Calculated properties

crystal	symmetry	system	functional	remark	result
C	Fd-3m	Mg on C's site next to interstitial H, net spin 1 μB at charge 0 and 0 μB at charge -1	r2SCAN	-	mass-weighted lattice relaxation ΔQ between the 0 and -1 charge states 0.32 amu^½ Å; ΔR_max between charge states 0 and -1 0.10 angstrom
monoclinic ZrO2	P21/c	S on O's site, charge +1, spin 1/2, on the O site with 3 Zr at a mean 2.09 Å, about C1 symmetry, nucleus: O with 4 Zr at 2.14 to 2.33 Å, 2.95 Å from the atom with the most spin	HSE06	this charge is never the stable one	spin-up minus spin-down p occupation in the atom's PAW sphere 0.010 electrons
gaseous Hf(NMe2)3(O2CH)	-	name: tris(dimethylamido)(formato)hafnium	ωB97M-V without VV10//ωB97X-D3(BJ)	not checked against measurements	average static electronic dipole polarizability 24.2 Å3
OH-terminated a-InGaZnO₄, reconstructed, then dosed with HF at 0.9 nm⁻²	-	recoil ejection of GaF from the surface, kick along the outward normal to the group GaF as a whole, which has 4 Ga-O bonds to the surface and whose Ga lies 1.70 Å below the highest atom, 1.16 nm² cell at 0 K, one trajectory after a recoil of 13.96 eV, the departing fragment being the kicked atoms with any ligands that hung on them, less any that have broken away	r2SCAN molecular dynamics	a learned potential made the glass	height of the departing fragment above its starting position at 95.8 fs 3.51 angstrom; height of the departing fragment above its starting position at 122.51 fs 4.02 angstrom; height of the departing fragment above its starting position at 148.01 fs 4.53 angstrom; height of the departing fragment above its starting position at 170.51 fs 5.01 angstrom; height of the departing fragment above its starting position at 196.01 fs 5.51 angstrom
wurtzite AlN	-	pair made of Zr replacing Al and B replacing Al (ZrAl–BAl), charge -1, spin 1, about Cs symmetry, nucleus: Al with 4 N at 1.90 to 1.91 Å, 2.97 Å from the atom with the most spin, mean of 2 alike	DD-PBE0 on HSE06 geometries	sensitive to the k-mesh	²⁷Al CQ 3.92 MHz; spin-up minus spin-down electron count in the atom's Voronoi cell 0.112 electrons
gaseous ZrH(vinyl)3	-	name: hydridotrivinylzirconium	binary-encounter-Bethe (BEB) theory on G0W0 levels//ωB97X-D3(BJ)	not checked against measurements	peak electron-impact total ionization cross section (TICS) 22.0 Å²; E(σ_max) for electron-impact ionization 68 eV
aqueous cleavage of the Si-Si bond of SiH(NH2)2-SiH3 (a cluster model of silicon-rich nitride) by water	-	3 further explicit waters, in pure water, associative path	ωB97M-V/SMD//B3LYP-D4	this method missed its lab check	ΔE(IM3, adduct) relative to separated reactants -90.9 kJ mol⁻¹; electronic energy of the fourth transition state relative to the separated reactants (Si-Si breaks) -60.0 kJ/mol; electronic energy of the fourth intermediate relative to the separated reactants (with the bond broken and a new group on the center) -93.0 kJ/mol; hydrogen-transfer TS5 electronic energy relative to separated reactants -74.6 kJ mol⁻¹; relative electronic energy of the product complex (separated reactants set to zero) -177.9 kJ mol⁻¹
monoclinic HfO2	P21/c	Al on Hf's site next to Al on Hf's site, in its lowest form at each charge	DD-r2SCAN	its two charges lie on unlike sites or axes; not checked against measurements	trap level Et − Ev (0/2−) 2.14 eV; pressure coefficient of the energy separation from the VBM up to the (0/-2) level 16 meV/GPa; pressure coefficient of the (0/-2) transition level relative to the conduction band, as depth below the CBM -8 meV/GPa